Calculated properties

Ta2NbMo3 (space group R-3m), on the lattice of Hf2NbMo3
functional: DFT-PBEsol
electronic density of states near the Fermi level (within about 0.2 eV): 0.740 states/eV per atom
polycrystalline shear modulus in the Voigt-Reuss-Hill approximation: 62.40 GPa
Hill Young's modulus EH: 168.5 GPa
c11: 279.6 GPa
c12: 156.3 GPa
c13: 135.9 GPa

Rb2Ag2TiSe4 (space group C222)
functional: DFT (r2SCAN)
computed lowest direct bandgap: 1.833 eV

LiGeBiSe3 (space group Cm)
functional: DFT-PBEsol
total energy with respect to the P3m1 configuration with 33% unlike-atom pairs: 12.15 meV per atom

TiPt2S3Se3 (space group P3m1), -0.8% biaxial strain in the (0001) plane
functional: HSE06+D3
cell volume per atom: 20.6 Å3/atom

C6H8Cl2N2Pd (space group P2/c)
functional: LAK
electron effective mass m*: 1.66 mₑ

NaNbSe2 (space group P-6m2), on the lattice of NaNbS2
functional: LAK
computed band-gap energy: 0.75 eV

K2CrCl2Br2 (space group I4/mmm)
functional: DFT (r2SCAN)
electronic density of states near the Fermi level (within about 0.2 eV): 0.148 states/eV per atom
spin polarization ratio near the Fermi energy: 100 %
maximum spin magnetic moment on a single atom: 3.809 μB

V3FeAl2C2 (space group P3m1)
functional: SOGGA
magnetic moment: 0.22 Bohr magnetons per atom